Computed values

## monoclinic In3Te4Br in C2
rev-vdW-DF2 results
calculated Eg: 0.62 eV

## rhombohedral AuGaAl in R-3m
DFT-r2SCAN results
E_f: -0.34 eV per atom